According to PET-OMAD-S (machine-learned potential), Ti2AuAg in Pmma has a bulk modulus of 138 GPa.
According to DFT-PBEsol, tetragonal La2Ir3PdSi4 (lanthanum iridium palladium silicide) in P-4m2, #115 has a bulk modulus of 168 GPa.
According to DFT-PBEsol, BaCaP in P4/nmm has a bulk modulus of 35 GPa.
According to DFT-PBEsol, rhombohedral Br1 Cs1 F6 in R-3m, #166 has a bulk modulus of 11 GPa.